First-principles data

DFT (r2SCAN) run on Lu6NiIn2 (space group #71) finished: calculated density = 9.72 g/cm3, formation energy ΔE_cp relative to the most competing phases = 27 meV/atom, atomisation energy per atom = 4.31 eV atom⁻¹, N(E_F) = 0.83 per eV per atom
DFT (r2SCAN) run on SrZrO3 (space group Pnma) finished: calculated density = 5.42 g/cm3, formation energy ΔE_cp relative to the most competing phases = -38 meV/atom, atomisation energy per atom = 6.79 eV atom⁻¹ [measured: density 5.46 g/cm³ (orthorhombic-I perovskite, 298 K, theoretical density)]
vdW-DF3-opt2 run on CsPtO3 (space group #194) finished: calculated density = 6.75 g/cm3, formation energy ΔE_cp relative to the most competing phases = -33 meV/atom, N(E_F) = 0.48 per eV per atom
DFT (r2SCAN) run on NaEuBO3 (space group #176) finished: calculated density = 5.22 g/cm3, formation energy ΔE_cp relative to the most competing phases = 74 meV/atom, atomisation energy per atom = 5.64 eV atom⁻¹